{"compound": "hexagonal close-packed iridium", "experiment": "Ir (fcc, Fm-3m): band gap = 0 eV (a metal, no gap)", "method": "r2SCAN", "computed band-gap energy [eV]": 0.00}
{"compound": "monoclinic HfZrO4 (HZO)", "space_group": "Pc", "system": "-1% biaxial strain in the (010) plane", "method": "PET-OMat-S (machine-learned potential)", "strain energy [meV/atom]": 3.036, "average in-plane stress (σxx + σyy)/2 (tensile > 0) [GPa]": -4.225}
{"compound": "trigonal Ge2SbAlSe5", "space_group": "P3m1", "method": "rev-vdW-DF2", "average volume per atom [Å3/atom]": 23.3}
{"compound": "MgZr2O5", "space_group": "Cmcm", "system": "+1.5% biaxial strain in the (001) plane", "method": "PBE", "computed direct gap Eg,dir [eV]": 4.395}